Calculated properties

* TaPt3/InP (110) contact: r²SCAN interfacial energy 0.74 J/m2
* VP/Ga2AsSb (001) contact: r²SCAN interfacial energy 1.68 J/m2
* Na/GaSb (110) contact: r²SCAN interfacial energy -1.07 J/m2
* NbS/β-Ga2O3 (010) contact: r²SCAN interfacial energy 0.70 J/m2